Q: What does DFT (r2SCAN) give for La2Pt4CuSi3 in No. 115?
A: The real dielectric function ε_1(633 nm) is 0.44 and the dielectric loss factor ε″ at 633 nm wavelength is 14.